Calculated properties

r2SCAN with HSE06 band edges gives a vanadium self-interstitial in LaV₂O₉I (space group Pbcm) (equilibrated with the crystal's decomposition phases) (remark: further charges may be stable) a formation energy with Fermi level in mid gap of 5.03 eV.

r2SCAN+rVV10 with HSE06 band edges predicts that a vacancy on the Te sublattice (V_{Te}) in Ga₂Te₃ (space group Cc) (under growth conditions most conducive to the defect, on the 4a site at (0.13, 0.42, 0.36)) has a formation energy with Fermi level in mid gap of 1.19 eV.

r2SCAN with HSE06 band edges gives antisite Te on the Se sublattice (Te_{Se}) in ordered BeTe₀.₆Se₀.₄ (space group I4̄m2) (defect formation energy minimized over growth conditions) a formation energy with Fermi level in mid gap of -0.05 eV.

r2SCAN+rVV10 with HSE06 band edges predicts that P on N's site in h-BN (space group P63/mmc) (in the growth that favours it most) has a formation energy with Fermi level in mid gap of 3.63 eV.

r2SCAN with HSE06 band edges gives a Mg atom occupying a Ga lattice site (Mg_{Ga}) in Ga₂CuAgSe₄ (space group I4̄) (Wyckoff 2d, x = 0, y = 0.5, z = 0.75, most favourable chemical potentials for this defect) a formation energy with Fermi level in mid gap of 0.19 eV.

r2SCAN with HSE06 band edges gives Se on In's site in chalcopyrite CuInSe2 (space group I-42d) (in the growth that favours it most) a formation energy with Fermi level in mid gap of 1.32 eV.

r2SCAN+rVV10 with HSE06 band edges predicts that a Cu self-interstitial (Cuᵢ) in TiCuPSe₅ (space group P1̄) (defect formation energy minimized over growth conditions) has a formation energy with Fermi level in mid gap of 0.48 eV.

r2SCAN with HSE06 band edges predicts that a Si atom occupying an As lattice site (Si_{As}) in Ga₂CaAs₂ (space group P6₃/mmc) (defect formation energy minimized over growth conditions) has a formation energy with Fermi level in mid gap of -0.06 eV.